Simulation summary

With r2SCAN ΔSCF, we obtain for a Ga atom (with a share of the trapped electrons; neighbours O at 1.86, 1.89 and 1.90 Å; nearest metal Ga at 2.51 Å; 1.6 Å from the defect) at an O vacancy (charge 0; the missing O was bonded to 1 In and 2 Ga; nearest metals Ga at 1.5 Å, Ga at 1.6 Å, In at 2.7 Å, Zn at 3.3 Å and In at 3.5 Å) in amorphous In-Ga-Zn-O (In:Ga:Zn = 1:3:2) (remark: not checked against measurements; a learned potential made the glass) a core-level Ga 2p binding-energy shift (relative to its element's mean in the defect-free film) of -0.12 eV.
With HSE06 ΔSCF on r2SCAN geometries, we obtain for a Ga atom (neighbours O at 1.80, 1.86 and 1.88 Å; H at 1.64 Å; nearest metal Zn at 2.98 Å; 1.64 Å from the defect) at an O vacancy holding two H (charge +2; as one H on metal and a hydroxyl; the missing O was bonded to 2 Ga and 1 Zn; nearest metals Ga at 1.7 Å, Ga at 1.9 Å, In at 4.0 Å, Ga at 4.0 Å and Zn at 4.2 Å) in low-density a-InGaZnO4 (ρ = 5.24 g/cm³) (remark: not checked against measurements; a learned potential made the glass; without the cell's charged background, about 0.2 eV higher per unit of positive charge) a core-level Ga 2p binding-energy shift (relative to its element's mean in the defect-free film) of 0.16 eV.